First-principles data

(11-20)-oriented sodium peroxide surface [P6_3/mmc], 3.7 Å thin film; HSE06 hybrid DFT; γ_surf 0.58 J/m^2
(100)-oriented TiV5 surface [Cmmm], 8.6 Å thin film; optB88-vdW (remark: doubtful: it includes the strain energy of another functional's geometry); γ_surf 2.49 J/m^2
(0001)-oriented C40 tantalum digermanide surface, 4.5 Å thin film; DFT (PBEsol); γ_surf 1.83 J/m^2
(110)-oriented V9Mo2 surface [C2/m], 11.9 Å thin film; r²SCAN+SOC (remark: doubtful: it includes the strain energy of another functional's geometry); γ_surf 2.97 J/m^2
In8Se [I4/mmm], (110) surface, 16.0 Å film; r2SCAN meta-GGA; γ_surf 0.26 J/m^2
(110)-oriented MgZrPd2 surface [P4/mmm], 6.8 Å thin film; r2SCAN meta-GGA; γ_surf 1.26 J/m^2
(010)-oriented Cd2Zn3S5 surface [Cm], 5.8 Å thin film; WC (remark: doubtful: it includes the strain energy of another functional's geometry); γ_surf 0.58 J/m^2
Sc3Se2S [Immm], (001) surface, 17.1 Å film; DFT-LDA (remark: doubtful: it includes the strain energy of another functional's geometry); γ_surf 0.93 J/m^2
SrAg2In5 [Immm], (010) surface, 12.2 Å film; DFT (PBEsol); γ_surf 0.74 J/m^2
CeAgSi2 [Cmcm], (001) surface, 4.1 Å film; BEEF-vdW (remark: doubtful: it includes the strain energy of another functional's geometry); γ_surf 1.23 J/m^2
(100)-oriented HfZrNb2Si2 surface [I4mm], 5.7 Å thin film; HSE06 hybrid DFT (remark: doubtful: it includes the strain energy of another functional's geometry); γ_surf 2.58 J/m^2
(100)-oriented NiAl2 surface [C2/m], 19.3 Å thin film; r2SCAN meta-GGA; γ_surf 1.15 J/m^2
(110)-oriented Pt5PdCu4 surface [P4/mmm], 5.8 Å thin film; r2SCAN meta-GGA; γ_surf 2.01 J/m^2
Li2CdSb [Fm-3m], (110) surface, 4.7 Å film; MACE-MPA-0 (machine-learned potential); γ_surf 0.40 J/m^2
(11-20)-oriented Pb2SnSeTe2 surface [P3m1], 8.9 Å thin film; SCAN (remark: doubtful: it includes the strain energy of another functional's geometry); γ_surf 0.26 J/m^2
(110)-oriented RuRh2Pd surface [P4/mmm], 7.6 Å thin film; HSE06 hybrid DFT (remark: doubtful: it includes the strain energy of another functional's geometry); γ_surf 2.47 J/m^2